Simulation summary

Compound; Symmetry; Case; Method; Remark; Formation energy [eV/atom]; experiment
rhombohedral GaInPSb; R3m; -; DFT-PBEsol; -; -0.17; -
ferroelectric TaLiO₃; -; starting from the R3c structure; DFT-PBE; -; -2.73; formation enthalpy = -1419.2 kJ/mol (hexagonal, 298 K)
tetragonal Al₄PbBaTe₈; P422; -; DFT-PBE; -; -0.66; -
cubic AlZr₂Sc; Fm3̄m; -; DFT-PBE; -; -0.12; -
Bi4SeTe5; R-3m; -; MACE-MPA-0 (machine-learned potential); doubtful: it includes the strain energy of another functional's geometry; -0.30; -
tetragonal PbLi₂NP; P4/mmm; -; PBE+D3(BJ); -; -0.06; -
trigonal SiGe₇; P3m1; -; PET-OMAD-S (machine-learned potential); -; 0.01; -
monoclinic Hg₃Cd₃S₄Se₂; Cm; -; SevenNet-0 (machine-learned potential); -; -0.39; -
orthorhombic GaFeY; Pnma; -; DFT-PBE; -; -0.32; -
tetragonal TaTiC₂; P4/mmm; -; DFT-PBEsol; -; -0.86; -
rhombohedral Bi₂MnTe₄; R3̄m; -; rev-vdW-DF2; -; -0.15; -
hexagonal Mo₃WN₄; P6̄m2; -; revPBE; doubtful: it includes the strain energy of another functional's geometry; -0.22; -
monoclinic Co₃LaB₄O₁₂; C2; -; PBE+U; -; -2.36; -
cubic SiSn; Pm3̄m; -; DFT-PBEsol; -; 0.38; -
Ga2AlN2As; P3m1; -; DFT-PBEsol; -; -0.44; -
tetragonal CaLi₄Se₂I₂; P4/mmm; -; MACE-MPA-0 (machine-learned potential); -; -1.35; -
Sr4As3; I-43d; -; DFT-PBEsol; doubtful: it includes the strain energy of another functional's geometry; -1.09; -
cubic Hg₃NF₃; Pm3̄m; -; DFT-PBE; -; -0.53; -
monoclinic Ga₂ScBN₄; Pm; -; optB88-vdW; doubtful: it includes the strain energy of another functional's geometry; -0.98; -
monoclinic Pt₄S₃Se₃Te₂; Pm; -; PBE+D3(BJ); -; -0.38; -
tetragonal Co₆WTa; P4/mmm; -; DFT-r2SCAN; -; 0.03; -
rhombohedral Al₂O₃; R3m; -; PBE+D3; doubtful: it includes the strain energy of another functional's geometry; -2.98; Al2O3 (phase not stated): formation enthalpy = -1676 kJ/mol (298.15 K)
orthorhombic CoAgRuTa; Pmmm; -; DFT-r2SCAN; doubtful: it includes the strain energy of another functional's geometry; 0.11; -
YAlO3; R-3c; -; revPBE; doubtful: it includes the strain energy of another functional's geometry; -3.07; YAlO3 (perovskite, Pnma): formation enthalpy = -1813.4 kJ/mol (298 K)
rhombohedral AlGaSe₃; R3̄; -; PBE+D3(BJ); doubtful: it includes the strain energy of another functional's geometry; -0.61; -
tetragonal NbLaO₄; P4̄m2; -; LAK; -; -3.10; -
trigonal ZrWTa₄C₆; P3m1; -; r2SCAN+rVV10; doubtful: it includes the strain energy of another functional's geometry; -0.64; -
Lu2ScZn9; P-3m1; -; PW91; doubtful: it includes the strain energy of another functional's geometry; -0.22; -
monoclinic CoRu; C2/m; -; DFT-PBE; -; 0.12; -
orthorhombic Pb₂CGe; Pmn2₁; -; PBE+D3; doubtful: it includes the strain energy of another functional's geometry; 0.96; -
tetragonal In₂NP; P4̄m2; -; MACE-MPA-0 (machine-learned potential); -; 0.03; -
cubic AlOs₂V; Fm3̄m; -; MACE-MPA-0 (machine-learned potential); -; -0.47; -